Simulation summary

praseodymium erbium silicide (Pr2ErSi2) (No. 127), (211) surface by DFT (r2SCAN) → surface energy σ 1.18 J/m^2
HfTa2C2 (R-3m), (0001) surface by DFT (r2SCAN) → surface energy σ 3.12 J/m^2
Ta-Ni compound Ta4Ni3 (No. 191), (10-11) surface, no spin by DFT (PBEsol) → surface energy σ 2.79 J/m^2
silver tin selenide (AgSn3Se4) (No. 65), (010) surface by RPBE → surface energy σ 0.06 J/m^2
Ca4MgCu (F-43m), (211) surface by DFT (r2SCAN) → surface energy σ 0.63 J/m^2
NaSbTe2 (No. 166), (10-14) surface by r²SCAN+rVV10 → surface energy σ 0.32 J/m^2
indium aluminum antimonide (InAl2Sb3) (No. 9), (13-3) surface by r²SCAN+rVV10 → surface energy σ 0.69 J/m^2
Sm-Cu-In compound Sm2CuIn3 (No. 156), (01-12) surface by DFT (r2SCAN) → surface energy σ 1.05 J/m^2
BeSiSb2 (I-42d), (116) surface by r²SCAN+rVV10 → surface energy σ 0.94 J/m^2
ytterbium palladium boride (YbPd3B) (No. 221), (211) surface by r²SCAN+rVV10 → surface energy σ 1.57 J/m^2
Ta-Nb-W compound TaNbW (No. 42), (001) surface by DFT (r2SCAN) → surface energy σ 2.49 J/m^2
lanthanum aluminum telluride (La3AlTe6) (No. 36), (221) surface by DFT (r2SCAN) → surface energy σ 0.39 J/m^2